Simulation summary

According to r²SCAN+rVV10, a neutral S atom on Ge's site in Cl-passivated Ge(001)-(2×1) (1.28 nm² slab cell) (remark: this method missed its lab check; the dopant has lost some of that site's bonds) has a segregation energy from the ninth to the fourth atomic layer (between the dimer rows), negative if favourable of -0.19 eV.